First-principles data

Formula & Symmetry & System & Functional & Lowest optical phonon at the zone centre (negative if imaginary) [cm⁻¹] \\
\hline
B$_2$AsSb & P-4m2, #115 & -2% biaxial strain parallel to (001) & WC & 149.3 \\
SnGe & P63mc & +2.4% biaxial strain in the (11-20) plane & DFT-LDA & 38.98 \\
Pb$_2$TiNbO$_6$ & P4/mmm, #123 & - & SevenNet-0 (machine-learned potential) & -60.60 \\
SiGe & P3m1 & at 2 GPa & MACE-MPA-0 (machine-learned potential) & 61.58 \\